First-principles data

When the reaction NbCp(CO)4* → Nb(cyclo[CCHCHCHCH])(CO)4* + H* on Si-terminated NbSi2(10-12) is calculated with harmonic transition-state theory on optB88-vdW//rev-vdW-DF2 (remark: the same calculation in rev-vdW-DF2 missed its lab check on barriers; the surface itself rearranges; the barrier may be far too high, as the path may not begin at the reactant's lowest pose; only an estimate, as no saddle converged), the lg(k_fwd/s⁻¹) at 200 °C is 3.6, the lg(k_fwd/s⁻¹) at 300 °C is 5.0, the lg(k_fwd/s⁻¹) at 400 °C is 6.0, the lg(k_rev/s⁻¹) at 300 °C, site-normalised, unit coverages is 2.9 and the log10 of the reactive sticking probability at 300 °C is -1.7.
When the reaction RuCp2* → Ru(Cp)* + (Cp)* on Ru(0001) is calculated with rev-vdW-DF2 (remark: this method puts whole depositions too far uphill), the ΔE_rxn (species adsorbed separately) is -2.32 eV.